First-principles data

Task: estimate the DFT (PBE) result for ScInN2 (space group P-4m2) (-0.5% biaxial strain in the (001) plane).
Answer: hole mass (harmonic mean over directions) 1.136 m_e, energy relative to the unstrained cell 0.351 meV/atom and mean in-plane stress, positive in tension -0.660 GPa

Q: What does LAK give for tetragonal BaAgSF (space group P4/nmm)?
A: The hole mass (harmonic mean over directions) is 1.050 m_e.

Measurements on unstrained SiC (3C, F-43m) find a hole mass of 0.45 m_e.
Q: What does MS2 give for 3C-silicon carbide (+1.2% uniaxial strain along [110])?
A: The hole mass (harmonic mean over directions) is 0.499 m_e, the energy relative to the unstrained cell is 2.141 meV/atom and the uniaxial stress, positive in tension is 5.634 GPa.

Q: What does DFT (PBEsol) give for rhombohedral NaNCO (space group R3m) (+1.5% biaxial strain in the (0001) plane)?
A: The hole mass (harmonic mean over directions) is 2.510 m_e, the energy relative to the unstrained cell is 0.463 meV/atom and the mean in-plane stress, positive in tension is 0.547 GPa.

Q: What does LAK give for trigonal AlB$_2$N$_2$P (space group P3m1) (remark: doubtful)?
A: The hole mass (harmonic mean over directions) is 0.368 m_e.

Task: estimate the rSCAN result for xenotime YPO4 (space group I41/amd).
Answer: hole mass (harmonic mean over directions) 2.760 m_e

Task: estimate the DFT (PBEsol) result for cubic cadmium fluoride (+2.4% biaxial strain in the (001) plane, other dimensions held) (remark: doubtful).
Answer: hole mass (harmonic mean over directions) 2.700 m_e

Q: What does r2SCAN meta-GGA give for rock-salt LiCl (space group Fm-3m)?
A: The hole mass (harmonic mean over directions) is 1.147 m_e.

Task: estimate the DFT (PBEsol) result for tetragonal ordered CuI$_{0.5}$Cl$_{0.5}$ (space group P$\bar{4}$m2).
Answer: hole mass (harmonic mean over directions) 0.514 m_e, shear modulus (Hill average) 13.45 GPa, Young's modulus (Hill average) 37.21 GPa, highest zone-centre vibration of the computed cell 212.3 cm⁻¹, Poisson's ratio (Hill average) 0.383 and longitudinal speed of sound in a polycrystal 3.627 km/s

Q: What does DFT-LDA give for trigonal CaMg$_2$Sb$_2$ (space group P$\bar{3}$m1) (-1% biaxial strain in the (0001) plane)?
A: The hole mass (harmonic mean over directions) is 0.211 m_e, the energy relative to the unstrained cell is 1.924 meV/atom and the mean in-plane stress, positive in tension is -1.101 GPa.

Q: What does DFT-LDA give for cristobalite-like GeSe2 (space group I-42d) (remark: doubtful: it relaxed to a cell whose proportions differ from the given one's by over 8%)?
A: The hole mass (harmonic mean over directions) is 0.304 m_e.

Q: What does DFT-LDA give for tetragonal BeZnS$_2$ (space group P$\bar{4}$m2)?
A: The hole mass (harmonic mean over directions) is 0.422 m_e.

In the lab, unstrained ZnO (wurtzite, P63mc) shows a hole mass of 0.59 m_e.
Task: estimate the DFT-LDA result for wurtzite zinc oxide (+3.6% biaxial strain in the (0001) plane, other dimensions held).
Answer: hole mass (harmonic mean over directions) 0.389 m_e, energy relative to the unstrained cell 29.79 meV/atom and mean in-plane stress, positive in tension 11.22 GPa

Q: What does PBEsol+D3 give for tetragonal Mg$_3$STe$_2$ (space group I$\bar{4}$m2)?
A: The hole mass (harmonic mean over directions) is 0.473 m_e, the shear modulus (Hill average) is 12.60 GPa, the Young's modulus (Hill average) is 34.72 GPa, the elastic constant C11 is 72.14 GPa and the elastic constant C12 is 34.77 GPa.

Task: estimate the DFT (PBE) result for cubic barium fluoride (space group Fm$\bar{3}$m) (remark: doubtful).
Answer: hole mass (harmonic mean over directions) 4.247 m_e

Q: What does DFT (PBEsol) give for tetragonal CaMgS$_2$ (space group P4/mmm)?
A: The hole mass (harmonic mean over directions) is 0.438 m_e, the highest zone-centre vibration of the computed cell is 321.3 cm⁻¹ and the energy of mixing from CaS and MgS in the Fm-3m structure is 71.15 meV/atom.

Q: What does DFT-LDA give for trigonal YAlN$_2$ (space group P3m1) (-3% biaxial strain in the (0001) plane)?
A: The hole mass (harmonic mean over directions) is 0.976 m_e, the energy relative to the unstrained cell is 14.29 meV/atom and the mean in-plane stress, positive in tension is -5.867 GPa.

When unstrained ZnSe (zincblende, F-43m) is measured, the hole mass is 0.6 m_e.
Q: What does WC give for zinc-blende ZnSe (space group F$\bar{4}$3m) (-1% uniaxial strain along [001])?
A: The hole mass (harmonic mean over directions) is 0.209 m_e, the energy relative to the unstrained cell is 0.451 meV/atom and the uniaxial stress, positive in tension is -0.547 GPa.

Task: estimate the PBEsol+D3+SOC result for cubic rubidium selenide (at 2 GPa).
Answer: hole mass (harmonic mean over directions) 2.128 m_e

Experimentally, GaP (F-43m) has a hole mass of 0.5 m_e (zincblende, 300 K).
Q: What does SCAN give for 3C-gallium phosphide?
A: The hole mass (harmonic mean over directions) is 0.217 m_e.

Task: estimate the PBE+D3 result for fluorite calcium fluoride (+2% biaxial strain in the (111) plane, other dimensions held).
Answer: hole mass (harmonic mean over directions) 2.097 m_e, energy relative to the unstrained cell 5.774 meV/atom and mean in-plane stress, positive in tension 3.142 GPa

Q: What does rSCAN give for rock-salt CaSe (space group Fm-3m)?
A: The hole mass (harmonic mean over directions) is 0.420 m_e.

Task: estimate the LDA (VWN) result for Mg3ZnO4 (space group Pm-3m) (-1% biaxial strain in the (001) plane) (remark: doubtful).
Answer: hole mass (harmonic mean over directions) 0.883 m_e

Q: What does DFT (PBE) give for tetragonal InAl$_3$Sb$_2$As$_2$ (space group P$\bar{4}$m2)?
A: The hole mass (harmonic mean over directions) is 0.152 m_e.